## 2×1-reconstructed Si(100) with OH and H sharing each dimer and no alternation of the OH side along the row, reaction O-H* + SiMe3(NMe2) → O-SiMe3* + HNMe2 (first ligand exchange), surface supercell of 1.18 nm²
ωB97M-V//r²SCAN+rVV10 with a CCSD(T) cluster correction results
remark: not checked against measurements
adsorption energy before reaction (negative if bound): -0.79 eV
reaction energy ΔE, separated reactants → separated products: -1.00 eV
product-complex energy relative to the separated reactants (products adsorbed, not yet desorbed): -1.34 eV
energy needed to release the adsorbed product into the gas phase: 0.34 eV